DFT-PBE run on Ge5SiN8 (space group #82), shear strain of +6.75% between the [100] and [001] directions finished: E_strain = 24.42 meV atom⁻¹, shear stress τ = 10.23 GPa
EAM (force field) run on Fe2CoPd (space group #123), biaxially strained by -1% in the (001) plane finished: E_strain = 0.268 meV atom⁻¹, avg. in-plane stress (+ = tension) = -0.399 GPa
DFT-PBE run on Y2GeSiO7 (space group Cm), -0.75% biaxial strain in the (010) plane finished: E_strain = 1.105 meV atom⁻¹, avg. in-plane stress (+ = tension) = -1.532 GPa
DFT-PBEsol run on lithium orthotantalate (space group #31), +1% uniaxial strain parallel to [001] finished: E_strain = 0.083 meV atom⁻¹, uniaxial stress (+ tensile, − compressive) = 0.241 GPa
SevenNet-l3i5 (machine-learned potential) run on LaPt5 (space group P6/mmm), +1.5% biaxial strain in the (0001) plane finished: E_strain = 6.820 meV atom⁻¹, avg. in-plane stress (+ = tension) = 3.685 GPa
PET-MAD-S 1.6 (machine-learned potential) run on cubic CsO4Cl, biaxially strained by +2.4% in the (001) plane finished: E_strain = 2.514 meV atom⁻¹, avg. in-plane stress (+ = tension) = 0.755 GPa
MEAM (force field) run on MnCo7 (space group #123), biaxially strained by +2.4% in the (001) plane finished: E_strain = 9.114 meV atom⁻¹, avg. in-plane stress (+ = tension) = 5.241 GPa
SevenNet-l3i5 (machine-learned potential) run on In4GaP4As (space group #8), biaxially strained by +2% in the (001) plane finished: E_strain = 6.771 meV atom⁻¹, avg. in-plane stress (+ = tension) = 2.050 GPa
PET-OMat-S (machine-learned potential) run on TiGeSi (space group F222), -3% uniaxial strain along [001] finished: E_strain = 13.75 meV atom⁻¹, uniaxial stress (+ tensile, − compressive) = -10.07 GPa
GFN1-xTB (tight binding) run on CoNi3Si8 (space group #12), shear strain of +2.4% between the [010] and [100] directions finished: E_strain = -6.681 meV atom⁻¹, shear stress τ = 0.116 GPa
RPBE run on germanium selenide, two-dimensional crystal, biaxial strain ε∥ = -1.5% (remark: doubtful: it relaxed to a cell whose proportions differ from the given one's by over 8%) finished: E_strain = 2.597 meV atom⁻¹, mean in-plane 2D stress (positive = tensile) = -0.659 N/m
PET-MAD-S 1.6 (machine-learned potential) run on Zr2Nb3C2N3 (space group I4mm), +3% biaxial strain in the (100) plane finished: E_strain = 26.78 meV atom⁻¹, avg. in-plane stress (+ = tension) = 12.16 GPa